DFT results

ZnSc2Se4 (space group Fd-3m)
functional: r2SCAN
D_calc: 4.70 g/cc
energy relative to the most stable decomposition products: 14 meV atom⁻¹
cohesive energy of the solid: 4.44 eV atom⁻¹

HfTiTe (space group P4/nmm)
functional: optB86b-vdW
E_form: -0.5 eV atom⁻¹

CsSrDySe3 (space group P21/c), As on Se's site
functional: r2SCAN, against HSE06's band edges
remark: 4f levels left out
dopant acceptor ionisation energy from the valence-band edge: 1.15 eV
deepest defect transition level, from the nearer of the VBM and CBM: 1.15 eV

K2Zn3H8 (space group Pc)
functional: HSE06
theoretical smallest direct gap: 4.72 eV

monoclinic La3RhC4 (space group No. 12), (1 1 1) slab
functional: r2SCAN+rVV10
γ_surf: 1.0 J m-2

tetragonal CaFe4Si2 (space group No. 136)
functional: r2SCAN, with faces that a learned potential relaxed and DFT didn't
E_f (5 nm NP, from slabs relaxed by MLIP, not DFT): 0.014 eV atom⁻¹

triclinic Na5Li(C2O4)3 (space group No. 1)
functional: r2SCAN+rVV10
D_calc: 2.41 g/cc
energy relative to the most stable decomposition products: 36 meV atom⁻¹
cohesive energy of the solid: 5.34 eV atom⁻¹

trigonal La21As16Te8 (space group No. 164)
functional: r2SCAN+rVV10
E_form: -1.8 eV atom⁻¹